| Crystal | Space group | Functional | Volume [Å3/atom] |
|---|---|---|---|
| ScTi₂PtN | I4/mcm | PET-OMAD-S (machine-learned potential) | 14.1 |